Computed values

| Formula | Symmetry | Functional | Result |
|---|---|---|---|
| Ba₂FeSnO₆ | Fm-3m, No. 225 | PBE | max. atomic spin moment ms 3.207 μ_B; E − E(P4/mmm) 12.46 meV per atom |
| RhCo2Ni2C2 | Pbam | PBE | max. atomic spin moment ms 0.180 μ_B |